Simulation summary

[r2SCAN+U] Pu7SbBr12 (R-3, rhombohedral): distance between the nearest plutonium and bromine atoms = 3.02 Å, distance between the nearest plutonium and antimony atoms = 3.14 Å